Simulation summary

formula & case & functional & remark & result \\
\hline
reaction cod* → cyclo[CH2CH2CHCHCH2CHCHCH]* + H* on Rh(111) & cod: 1,5-cyclooctadiene & r2SCAN+rVV10//rev-vdW-DF2 & not checked against measurements; the slab's lower magnetic state isn't used & surface reaction energy ΔE, each adsorbate in its own cell -0.70 eV \\
polar o-HfO2 with 3.12% of the cations replaced by Sn & no applied stress, one quasirandom Hf31SnO64 supercell, single-domain homogeneous reversal by way of the T phase (P4_2/nmc) & LDA & not checked against measurements & switching barrier E_b 75.7 meV per formula unit; energy of the switched state relative to the initial state, with the dopant sites unchanged 0.0 meV per formula unit; P_s = ΔP/2 along the c axis 56.2 μC/cm² \\
clean W(110) & C atom (in CO; bonded to O, and to 3 W of the surface) of the adsorbed product of the step W(CO)6 → W(CO)5* + CO*, θ = 0.88 nm⁻² & r2SCAN on r2SCAN+rVV10 geometries & the product may have lower forms & Bader effective charge of carbon in the ground state 0.05 e; Bader charge on core-ionised C, counting the hole's positive charge -0.55 e; adsorbate's uptake of Bader electrons in response to core ionisation (overstates the charge transfer) 1.10 \\
ZnCl2 + Si2H6 → ZnHCl + SiH3SiH2Cl (gas-phase ligand exchange) & - & PBE0-D3(BJ)//ωB97X-D3(BJ) & not checked against measurements & H(products) − H(reactants) at 298 K 25.2 kJ mol⁻¹ \\
aqueous Si-O bond rupture in the Si(NH2)(OH)2-OSiH3 cluster model of Si oxynitride with HF and H3O⁺ as co-reactants & with 3 extra water molecules treated explicitly, 1 mol L⁻¹ preassembled etchant, via an associative pathway & PBE0-D3(BJ)/SMD//B3LYP-D4 & this method missed its lab check & reactant-complex free energy at 25 °C, referenced to the free reactants -26.7 kJ mol⁻¹; relative Gibbs energy of TS1 (Si-F formation, 25 °C, separated reactants taken as zero) -1.8 kJ mol⁻¹; Gibbs free energy change for forming the intermediate adduct from the separated reactants at 25 °C -53.7 kJ mol⁻¹; Gibbs free energy ΔG at 25 °C of the second transition state, in which the Si–O bond breaks and H is transferred, referenced to infinitely separated reactants -3.2 kJ mol⁻¹; ΔG of the product complex vs. separated reactants (25 °C) -31.6 kJ mol⁻¹ \\
As/arsenene (adatom on a free-standing β-phase monolayer) & - & HSE06 & depends on the cell's size; a charge is only barely stable; such values missed their lab check & transition level ε(+1/0) measured from the VBM 0.06 eV; transition level ε(+1/0) measured down from the CBM 2.21 eV; CTL (+1/0) w.r.t. vacuum -5.79 eV \\
Nb lattice-matched in-plane to an Pd(100) substrate & 2-monolayer film & r2SCAN+rVV10 & the slab's magnetism may be an artefact & Φ 4.79 eV; nearest-neighbour distance between first-layer atoms and substrate Pd atoms 2.80 Å; first-layer Bader charge per atom 0.60 e; magnitude of the topmost atomic layer's Hirshfeld magnetic moment per atom (spin only) 0.00 Bohr magnetons; d-band centre of the outermost atomic layer, referenced to the Fermi energy 0.89 eV \\
organosilicate glass (SiCOH) with two methyl groups to three Si (modelled as Si27C18O45H54) & one He atom, at one cell's lowest site, centred 2.83 Å from the nearest atom of the undisturbed glass, closest contact He to H 2.83 Å & r2SCAN on r2SCAN+rVV10 geometries & not checked against measurements; the glass is a bond-switching model & dissolution energy (referenced to the free gas, negative if favorable) -0.01 eV \\
aqueous C6H22N4⁴⁺ & singlet, protonated at amine N ×4; ligand, in any protonation state: triethylenetetramine & B3LYP-D4/C-PCM with no outer waters & - & N-H bond distance (most positive H) 1.030 Å; ZPE 840.7 kJ mol⁻¹ \\
a-Si3N4 surface bearing 4.3 NH2 groups and 4.3 NH groups per nm² & reaction NH2* + BuNH2 → C4H10N* + NH3 (BuNH2 = butylamine), 1.16 nm² supercell & r2SCAN+rVV10 & not checked against measurements; its edge-sharing tetrahedra may be unusually reactive; one patch of a glass that a learned potential made; the slab has a lower form & reaction energy from the separated reactants to the adsorbed products -0.69 eV; reaction energy from the separated reactants to the separated products -0.20 eV; desorption energy E_des of the gas-phase product 0.48 eV \\
the first intermediate in the aqueous oxidation of the Ge-Si bond of Ge(GeH3)(SiH3)(OH)-SiH3 (a cluster model of SiGe) by peracetic acid & 3 further explicit waters, etchant at 1 mol/L, multistep oxidation; at this point: with the bond whole & B3LYP-D4/C-PCM & - & Ge(central)–Si(leaving) bond length 2.404 Å \\
slab model of the orthorhombic Pca21 ZrO2 (101) surface (free-standing, 8 cation layers) & c-axis polarization, NH-for-O substitution on both sides of the slab (1 per side, cell area 37 Å²) & one-shot HSE06 on r2SCAN+rVV10 orbitals and geometries & not checked against measurements; includes the effect of the field from its faces' net charge; it may have no barrier to the lower form; only metastable & excess energy normalised to surface area, averaged over both sides, taking the crystal and free NH3 and H2O at 0 K as zero 2.195 J m⁻²; ΔE vs. bulk m-phase (P21/c) and free NH3 and H2O at 0 K 697.3 meV per cation; substitution energy relative to the clean slab, per O replaced by NH, with NH3 as reactant and H2O as by-product (negative if exothermic) 0.959 eV \\